1. dissociation of one CH$_{3}$CH(CH$_{2}$)CH$_{3}$ ligand from adsorbed Al(CH$_{3}$CH(CH$_{2}$)CH$_{3}$)3, giving Al(CH$_{3}$CH(CH$_{2}$)CH$_{3}$)2* and CH$_{3}$CH(CH$_{2}$)CH$_{3}$*, on Al/Ni-terminated NiAl(110) at a Cl precoverage of 6.1 nm⁻², 1.64 nm² cell: rev-vdW-DF2 (remark: the saddle has no imaginary mode on a rigid slab; the layer rearranges into a higher form than its reference, and a lower one may exist; the search may have missed a lower arrangement of the layer; the saddle is mainly another motion than the bond's breaking) Al-C distance in the transition state (breaking bond) 2.67 Å, net Bader charge on the adsorbate in the transition state -0.03 e, zero-point correction to the forward barrier 0.05 eV
2. reaction Al(CH3)2Cl* → Al(CH3)Cl* + CH3* on Al-terminated θ-CuAl2(001) precovered with 1.1 iPr-amd per nm², 1.83 nm² cell, iPr-amd: N,N'-diisopropylacetamidinate: rev-vdW-DF2 Al-C distance in the transition state (breaking bond) 2.73 Å, magnitude of the transition state's imaginary frequency (rigid slab) 90 cm-1, net Bader charge on the adsorbate in the transition state -0.62 e, zero-point correction to the forward barrier 0.01 eV
3. elementary step Al(CH$_{3}$)$_{2}$* + * → Al(CH$_{3}$)* + CH$_{3}$* on Al-terminated Ni$_{2}$Al$_{3}$(10$\bar{1}$1): rev-vdW-DF2 Al-C distance in the transition state (breaking bond) 2.41 Å, magnitude of the transition state's imaginary frequency (rigid slab) 22 cm-1, net Bader charge on the adsorbate in the transition state -0.49 e, zero-point correction to the forward barrier -0.01 eV
4. decomposition of adsorbed Al(CH$_{3}$)$_{2}$ to adsorbed Al(CH$_{3}$) and adsorbed CH$_{3}$ on the Rh(100) surface: rev-vdW-DF2 (remark: the saddle is mainly another motion than the bond's breaking) Al-C distance in the transition state (breaking bond) 2.38 Å, magnitude of the transition state's imaginary frequency (rigid slab) 60 cm-1, net Bader charge on the adsorbate in the transition state 1.03 e, zero-point correction to the forward barrier 0.01 eV